DFT results

Al₂SnTe [I4̄2d] by r2SCAN meta-GGA => formation enthalpy -0.16 eV per atom
ScRh₂In [I4/mmm] by r2SCAN meta-GGA => magnetic moment per atom 0.00 μ_B/atom
Ge₂WO₆ [P4₂/mnm] by r²SCAN+U => cell volume per atom 10.1 Å³/atom
BiTe₂ [C2/m], temperature: 600, bands: hse06, carriers: electrons, doping: 19 by phonons at Γ and the response to a field (r²SCAN+rVV10) => AMSET input static dielectric constant ε0 56.7, effective POP energy 10 meV